Calculated properties

## Cs8I3Br4 in C2/m, no. 12
HSE results
calculated energy gap: 0.5 eV

## Ba5Si2Sb in I4/mcm, no. 140
HSE results
calculated energy gap: 0.0 eV